Computed values

orthorhombic perovskite MgTiO3 (Pnma, #62)
functional: HSE06
lowest optical phonon at the zone centre (negative if imaginary): -142.3 cm⁻¹

GaInAsSb (P3m1), +1.5% biaxial strain in the (11-20) plane
functional: PET-MAD-S 1.6 (machine-learned potential)
lowest optical phonon at the zone centre (negative if imaginary): 27.13 cm⁻¹

tetragonal BaS3 (P-421m, #113)
functional: PBEsol
lowest optical phonon at the zone centre (negative if imaginary): 77.28 cm⁻¹
mean lattice thermal conductivity at 300 K: 1.857 W/(m K)
lattice thermal conductivity across the c axis at 300 K: 1.837 W/(m K)
lattice thermal conductivity along the c axis at 300 K: 1.897 W/(m K)
mean lattice thermal conductivity at 300 K with a single isotope of each element: 1.863 W/(m K)

cubic Ir3Co (Pm-3m, #221)
functional: LDA
lowest optical phonon at the zone centre (negative if imaginary): 116.3 cm⁻¹

monoclinic Zn3Pb2SiP6 (C2, #5)
functional: PET-OMat-S (machine-learned potential)
lowest optical phonon at the zone centre (negative if imaginary): 58.83 cm⁻¹

orthorhombic Al4TiSnO10 (Amm2, #38)
functional: PBE0-1/3
lowest optical phonon at the zone centre (negative if imaginary): 137.7 cm⁻¹

trigonal TiPtS2Se2 (P-3m1, #164), at a pressure of 4.5 GPa
functional: GFN1-xTB (tight binding)
remark: doubtful: it relaxed to a cell whose proportions differ from the given one's by over 8%
lowest optical phonon at the zone centre (negative if imaginary): 38.90 cm⁻¹

tetragonal SrMgPtGe2 (I-4m2, #119), (001) in-plane biaxial strain of +1.5%
functional: HSE06
lowest optical phonon at the zone centre (negative if imaginary): 66.61 cm⁻¹